{"compound": "Cs2KYBr6", "space_group": "Fm-3m", "method": "r²SCAN+rVV10", "calculated density [g/cm3]": 3.68, "atomization energy per atom [eV/atom]": 3.68}
{"compound": "Na2CoF6", "space_group": "P21/c", "method": "r²SCAN+U", "calculated density [g/cm3]": 3.16, "decomposition energy (negative if stable) [meV per atom]": -67}